Calculated properties

DFT (LDA) run on Nb3Ta (space group Fmmm) finished: density of states within about 0.4 eV of the Fermi level = 1.419 states/eV per atom
BEEF-vdW run on Sn4Ni2Ca3 (010) (space group C2/m), 9.1 Å thick film (remark: doubtful: it includes the strain energy of another functional's geometry) finished: surface energy = 0.75 J/m²